Computed values

1. ScPd6Ga2 [No. 12], (100) face, 7.6 Å thin film: vdW-DF-cx workfunction 4.75 eV
2. Ba2AgSi [R3m], (11-20) surface, 6.8 Å film: hybrid DFT (HSE06) workfunction 2.57 eV
3. CaPtZn2 [No. 160], (11-20) face, 8.7 Å thin film: MVS workfunction 3.56 eV
4. body-centered tetragonal Sn [No. 139], (101) face, 7.7 Å thin film: DFT (r2SCAN) workfunction 3.92 eV; vs expt.: Sn (β (white), I41/amd): work function = 4.42 eV (photoelectric)
5. Ni5SiSe2, neutral vacancy on the Se sublattice (VSe) in a sheet, supercell size: 32 atoms: DFT-PBEsol (remark: doubtful) workfunction 4.84 eV
6. TiTaMo4 [No. 65], (010) face, 19.1 Å thin film: EV93 workfunction 3.41 eV
7. TaCuZn2 [P4mm], (110) surface, 7.9 Å film: r²SCAN+D3(BJ) workfunction 4.40 eV
8. ScCoFeGe2 [No. 119], (100) face, 7.7 Å thin film: HISS (remark: doubtful) workfunction 4.45 eV
9. Sc4SiSe3 [I4/mmm], (100) surface, 10.8 Å film: hybrid DFT (HSE06) (remark: doubtful) workfunction 3.10 eV
10. Sc5RhGa4 [No. 123], (110) face, 4.7 Å thin film: r²SCAN+SOC workfunction 3.67 eV
11. Mg4La2PtAg [No. 38], (110) face, 9.7 Å thin film: r²SCAN+D3(BJ) workfunction 3.46 eV
12. Sc2Cu2In [No. 127], (100) face, 14.3 Å thin film: optB86b-vdW workfunction 3.60 eV
13. Sr2Ca2Zn3 [No. 166], (10-11) face, 8.9 Å thin film: HSE12 workfunction 2.79 eV
14. CeIrSb [No. 62], (010) face, 9.1 Å thin film: DFT-PBEsol workfunction 3.77 eV
15. SrRhGa3 [No. 107], (100) face, 8.7 Å thin film: hybrid DFT (HSE06) workfunction 3.33 eV
16. gamma-ZrH, (101) face, 5.4 Å thin film: DFT (r2SCAN) workfunction 3.91 eV